Calculated properties

Task: estimate the DFT-r2SCAN result for Zr4GaSnC2 (space group P-6m2).
Answer: volume 17.5 Å³/atom

Q: What does DFT-r2SCAN give for V₃Cr₂Ru (space group #123)?
A: The volume is 12.8 Å³/atom.

Task: estimate the DFT-r2SCAN result for AlVO₄ (space group #30).
Answer: volume 9.2 Å³/atom

Task: estimate the DFT-r2SCAN result for LaPd₃Se₄ (space group #223).
Answer: volume 22.2 Å³/atom